| Formula | Symmetry | Case | Theory | Remark | Result |
|---|---|---|---|---|---|
| gallium(III) nitride | - | H-As pair (H_i–As_N), overall spin moment 1 μB when the defect charge is 0, 0 μB when it is -1, metastable arrangement when it is 0 | HISS + one-dimensional multiphonon theory with HSE06 coupling | one charge is never the lowest (negative U); such values missed their lab check badly, and real capture can be far faster | direct multiphonon capture cross-section at 300 K (electron capture at charge 0) 4.7e-16 cm² |
| silicon | - | Si-Sn pair (Si_i–Sn_Si), M_tot = 0 μ_B at q = +2, M_tot = 1 μ_B at q = +1 | HISS + one-dimensional multiphonon theory with HSE06 coupling | one charge is never the lowest (negative U); the carrier changes its orbital on the way; from an extrapolated curve; such values missed their lab check badly, and real capture can be far faster | direct multiphonon capture cross-section at 300 K (hole capture at charge +1) 5.6e-20 cm² |
| monoclinic hafnium dioxide | P21/c, #14 | B interstitial defect, overall spin moment 0 μB when the defect charge is +3, 1 μB when it is +2, metastable arrangement when it is +2 | DD-r2SCAN + one-dimensional multiphonon theory with HSE06 coupling | one charge is never the lowest (negative U); from an extrapolated curve; near or past the s-wave limit, so it only shows fast capture; such values missed their lab check badly, and real capture can be far faster | direct multiphonon capture cross-section at 300 K (electron capture at charge +3) 2.2e-12 cm² |
| 4H-silicon carbide | - | Ir interstitial defect, overall spin moment 1 μB when the defect charge is +2, 0 μB when it is +1, metastable arrangement when it is +1 | r2SCAN + one-dimensional multiphonon theory with HSE06 coupling | one charge is never the lowest (negative U); a lower electronic state was found; such values missed their lab check badly, and real capture can be far faster | direct multiphonon capture cross-section at 300 K (hole capture at charge +1) 1.1e-18 cm² |